First-principles data

Task: estimate the PBEsol ΔSCF on r2SCAN+rVV10 geometries result for an F atom (bonded to 2 Ga of the surface) of reacted NF3 (split into N2 (with N from the slab, on Ga) and 3 × F (on Ga)) on bare, unpassivated (10-10) GaN (adsorbed at a surface density of 1.01 × 10¹⁴ per cm²) (remark: not checked against measurements; other products may be lower).
Answer: ΔBE(F 1s) vs. F bonded to N in NF<sub>3</sub>(g) -4.27 eV

Task: estimate the r2SCAN+rVV10 result for polar orthorhombic (Pca21) Hf0.5Zr0.5O2 with Sr on 3.12% of the cation sites and W on 3.12% of the cation sites (stress-free, one quasi-random Hf15Zr15SrWO64 cell, uniform polarization reversal with oxygen crossing the cation planes, through Pbcm) (remark: not checked against measurements).
Answer: polarisation switching barrier 141.6 meV per formula unit, energy difference between the reversed and initial states at fixed dopant positions 2.0 meV per formula unit and P<sub>s</sub> = ΔP/2 along the c axis 67.7 μC cm⁻²

Q: What does RPBE on rescaled r2SCAN geometries give for B trapped at a vacancy of Si in Mo3Si (Pm-3n) (B next to 12 Mo, including the vacancy's formation, B taken from B2H6 with release of H2, removed Si referred to the pure element) (remark: not checked against measurements)?
A: The solution energy without ZPE correction is 1.98 eV and the zero-point-corrected dissolution energy (zero-point term from r²SCAN) is 1.60 eV.

Q: What does HSE06 on r2SCAN geometries give for an In atom (neighbours O at 2.05, 2.11, 2.15, 2.17, 2.31 and 2.59 Å; nearest metal Zn at 3.06 Å; 5.27 Å from the defect) at an O vacancy holding one H (charge 0; as H on metal; the missing O was bonded to 1 In, 1 Ga and 1 Zn; nearest metals Ga at 1.9 Å, Zn at 1.9 Å, In at 2.5 Å, Ga at 2.6 Å and In at 2.9 Å) in am-InGaZnO<sub>4</sub> (remark: not checked against measurements; a learned potential made the glass; it may ionize in a larger cell; this method's Ga and In couplings were 30 to 70% too small in two measured radicals; the isotropic part lacks core polarization; this form is never the stable one in HSE06)?
A: The isotropic hyperfine parameter a for In-115 is 113 MHz, the ¹¹⁵In hyperfine interaction along the principal axis of weakest coupling is 110 MHz, the ¹¹⁵In A-tensor principal value (middle by absolute value) is 110 MHz and the largest-magnitude principal value of the ¹¹⁵In hyperfine tensor is 118 MHz.

Task: estimate the r²SCAN result for an O atom (bonded to 3 In; 2.58 Å from the defect) at an O vacancy holding one H (charge +1; as H on metal; the missing O was bonded to 4 In; nearest metals In at 2.3 Å, In at 2.4 Å, In at 2.5 Å, In at 2.5 Å and In at 3.0 Å) in am-In<sub>2</sub>O<sub>3</sub> (remark: such values missed their lab check; a learned potential made the glass).
Answer: ¹⁷O C_Q 4.63 MHz and quadrupolar asymmetry parameter η<sub>Q</sub> 0.53

Q: What does r²SCAN give for an In atom (bonded to 6 O; 3.66 Å from the defect) at interstitial H (charge -1; as a hydroxyl; nearest metals Zn at 2.2 Å, Ga at 2.2 Å, In at 2.7 Å, Zn at 2.8 Å and Ga at 3.1 Å) in amorphous In-Ga-Zn-O (In:Ga:Zn = 1:2:1) (remark: not checked against measurements; a learned potential made the glass; metals trap two of the electrons, and in HSE06 such forms are almost never as stable as charge +1; without the cell's charged background, about 0.2 eV higher per unit of positive charge; with the core hole its sign may differ)?
A: The initial-state In 1s core-level binding energy shift relative to the In average in the defect-free film is 0.04 eV and the In 1s binding energy shift in the initial-state approximation, relative to the same atom without the defect is 0.16 eV.

Q: What does r²SCAN give for IrO<sub>2</sub> (P4<sub>2</sub>/mnm) (rutile structure, shear on the (010) plane in the [001] direction, remaining stresses relaxed to zero) (remark: run without spin, though a magnetic state lies lower at the highest stress)?
A: The relative volume change at 42% shear strain is -1.0 %.

Task: estimate the RPBE on rescaled r2SCAN geometries result for cleavage on the (001) plane of TaP (I41md) (NbAs-type structure, cut between atomic planes 1.90 Å apart, with Ta outermost on one side and P on the other) (remark: not checked against measurements; may be of another magnetic state; the clean faces are a reconstruction, which may need heat to form).
Answer: relaxed cleavage energy (sum over both faces, 1×1 cell) 3.00 J/m^2

Task: estimate the r2SCAN+rVV10//rev-vdW-DF2 result for the reaction Rh(cod)(Cp)* → Rh(Cp)* + cod* on Rh(111) precovered with 7.6 CO per nm² (1.57 nm² cell, cod: 1,5-cyclooctadiene) (remark: the same calculation in rev-vdW-DF2 missed its lab check on clean surfaces' barriers; the barrier may be too high, as the path starts above the reactants' lowest state; DFT didn't follow the whole path; the slab's lower magnetic state isn't used; the clean surface's value is doubtful).
Answer: transition-state energy relative to that on the clean surface, both referenced to the gas phase -0.54 eV

Q: What does r²SCAN give for an O atom (bonded to 2 In, 1 Ga and 1 Zn at 1.86 to 2.53 Å) in amorphous In-Ga-Zn-O (In:Ga:Zn = 3:1:1) (quenched sample no. 7, free of defects) (remark: such values missed their lab check; a learned potential made the glass)?
A: The ¹⁷O C_Q is 2.24 MHz and the quadrupolar asymmetry parameter η<sub>Q</sub> is 0.64.

Task: estimate the LDA + Kubo-Greenwood on PBEsol geometries result for randomly distributed substitutional Sn on Al sites in RuAl (Pm-3m) (11.8 defects per 100 lattice sites, i.e. 24% of the Al sublattice, static lattice, directionally averaged) (remark: the extrapolation to zero broadening is over 20% unsure).
Answer: residual (zero-temperature) resistivity 2.8 uOhm cm and ρ<sub>res</sub>/c (c = defect concentration) 0.24 μΩ cm per % of sites

Task: estimate the rev-vdW-DF2 result for the band of the antisymmetric C-H stretch of CH3 bonded to O (4 modes per cell) at the reacting site after the step N-H* + SiPh(OMe)3 → N-SiPh(OMe)2* + MeOH on β-Si<sub>3</sub>N<sub>4</sub>(0001) with NH<sub>2</sub> and NH coverages of 6.0 and 6.0 nm⁻² (in-plane cell area of 1.5 nm²) (remark: the product may have lower forms).
Answer: mean length of the bonds involved in the stretch 1.103 Å

Task: estimate the r2SCAN+rVV10 result for Zn<sub>0.67</sub>Mg<sub>0.33</sub>O, layered hexagonal, buckling suppressed by constraint, In dopant on 8.33% and compensating V<sub>cation</sub> on 4.17% of cation sites (σ = 0, single SQS configuration, Zn<sub>26</sub>Mg<sub>16</sub>In<sub>4</sub>O<sub>48</sub>) (remark: not checked against measurements).
Answer: a-axis lattice constant 3.474 Å and c-axis lattice parameter 4.351 Å

Task: estimate the G0W0@ωB97X-D3(BJ)//ωB97X-D3(BJ) result for gaseous Sc(OEt)3 (name: triethoxoscandium) (remark: not checked against measurements).
Answer: binding energy of occupied level 13 counted down from the HOMO, degenerate levels counted once 29.5 eV and binding energy of occupied level 14 counted down from the HOMO, degenerate levels counted once 38.4 eV

Q: What does transition-state theory on r2SCAN+rVV10 give for the reaction Si-H + CH3OH → Si-OCH3 + H2 of one molecule with one Si-H bond in hydrogenated amorphous silicon-carbon alloy (a-SiC:H) with 42 at.% H (model composition Si<sub>40</sub>C<sub>44</sub>H<sub>60</sub>) (at a representative 1.48 Å bond, Si site with 1 H, 1 C and 2 Si, departing H bonded to 1 Si) (remark: not checked against measurements; the glass is a bond-switching model; no tunnelling or back reaction)?
A: The pre-exponential factor including the ZPE term at 25 °C (log10 of the value in s⁻¹) is 15.3, the log₁₀ k (k in s⁻¹, from the reactant complex, 400 °C) is -4.9, the log₁₀ k<sub>eff</sub> (effective rate per bond in s⁻¹, equilibrium with 1 bar gas, 400 °C) is -15.2, the pre-exponential factor including the ZPE term at 400 °C (log10 of the value in s⁻¹) is 13.8, the log₁₀ k (k in s⁻¹, from the reactant complex, 900 °C) is 2.7 and the log₁₀ k<sub>eff</sub> (effective rate per bond in s⁻¹, equilibrium with 1 bar gas, 900 °C) is -6.9.

Q: What does r2SCAN+rVV10 give for a surface O atom (bonded to H and Si, and to Al of the adsorbate; 0.1 Å above the adsorbate-free surface's top heavy atom) beside intact adsorbed Al(NEt2)3 on (101) surface of α-cristobalite SiO<sub>2</sub> with a single-silanol density of 4.9 nm⁻² (adsorbed at a surface density of 0.61 × 10¹⁴ per cm²) (remark: at best metastable, as a reacted form is lower)?
A: The length of the O–H bond is 0.98 Å, the length of the O–Si bond is 1.68 Å and the d(O–Al_ads) is 1.97 Å.

Q: What does r²SCAN give for Au (Fm-3m) (under uniaxial tension along [111], all other stress components relaxed) (remark: past the first instability in r2SCAN)?
A: The volume change at 5% tensile strain is 1.3 %.

Task: estimate the HSE06 result for P<sub>O</sub> in YAG (Y<sub>3</sub>Al<sub>5</sub>O<sub>12</sub>) (Ia-3d).
Answer: d<sub>min</sub>(P–O), q = +7 1.52 Å and P displacement from the ideal lattice site, charge state +7 1.53 Å

Task: estimate the r2SCAN on r2SCAN+rVV10 geometries result for the adsorbed product of the step Ru(dmbd)(CO)3 → Ru(dmbd)(CO)2* + CO (dmbd = 2,3-dimethylbutadiene) on hydroxyl-covered monoclinic HfO<sub>2</sub>(-111) with OH densities of 2.3 nm⁻² (terminal) and 2.3 nm⁻² (bridging) (adsorbed at a surface density of 0.76 × 10¹⁴ per cm²) (remark: the product may have lower forms).
Answer: adsorbate-induced vacuum level shift relative to the adsorbate-free surface -0.22 eV

Task: estimate the G0W0@ωB97X-D3(BJ)//ωB97X-D3(BJ) result for gaseous RhF(CO)3 (name: tricarbonylfluororhodium) (remark: not checked against measurements).
Answer: binding energy of occupied level 13 counted down from the HOMO, degenerate levels counted once 20.2 eV, binding energy of occupied level 14 counted down from the HOMO, degenerate levels counted once 20.4 eV, binding energy of occupied level 15 counted down from the HOMO, degenerate levels counted once 32.9 eV, binding energy of occupied level 16 counted down from the HOMO, degenerate levels counted once 35.5 eV and binding energy of occupied level 17 counted down from the HOMO, degenerate levels counted once 36.4 eV

Q: What does optB88-vdW//rev-vdW-DF2 give for Si2Cl6 adsorbed on Si-terminated PtSi(011) (axes b < a < c) precovered with 3.8 PF3 per nm² (in-plane cell area 1.58 nm²) (remark: the same calculation in rev-vdW-DF2 missed its lab check on clean surfaces; the layer has a lower arrangement that the search missed)?
A: The ΔE<sub>ads</sub> (negative for stable adsorption) is -0.71 eV and the ΔE<sub>ads</sub> relative to the clean surface (positive = weaker adsorption) is -0.04 eV.

Task: estimate the r²SCAN result for an O atom (bonded to 2 In, 1 Ga and 1 Zn; 3.90 Å from the defect) at an O vacancy holding two H (charge +2; as one H on metal and a hydroxyl; the missing O was bonded to 2 In and 1 Zn; nearest metals In at 1.8 Å, Zn at 2.5 Å, Zn at 2.7 Å, In at 2.8 Å and Zn at 3.2 Å) in amorphous In-Ga-Zn oxide (In:Ga:Zn = 2:1:2) (remark: such values missed their lab check; a learned potential made the glass; the structure isn't a minimum in HSE06; includes a lasting rearrangement of the glass).
Answer: ¹⁷O C_Q -1.50 MHz and quadrupolar asymmetry parameter η<sub>Q</sub> 0.16

Task: estimate the B3LYP-D4/C-PCM result for the first transition state in the aqueous oxidation of the Ge-Ge bond of GeH(OH)2-GeH3 (a cluster model of germanium) by H2O2 with HCl (3 further explicit waters, etchant at 1 mol/L, its parts already together, multistep oxidation; at this point: Ge-O forms and 2 H transfers).
Answer: Ge-Ge bond distance (bond to the leaving group) 2.437 Å, imaginary frequency (absolute value) 93 cm^-1, germanium–oxygen separation along the forming bond 2.011 Å and angle of the bond being formed to the leaving-group bond 101 deg

Q: What does ωB97M-V//r2SCAN+rVV10 with a CCSD(T) cluster correction give for the reaction GeH4(g) + H* → GeH3* + H2(g) (exchange with a surface group; the molecule's Ge atom gives one of its own H atoms to the leaving group, and takes the surface's) at a surface Sn atom next to Ge on Ge(001)-(2×1):H (A = 2.56 nm² per surface cell) (remark: not checked against measurements)?
A: The transition-state energy relative to the adsorbed state is 2.22 eV, the relative energy of the transition state (zero = separated reactants) is 1.95 eV and the overall barrier height, largest energy difference between any state and a later, higher one, counting desorption is 2.22 eV.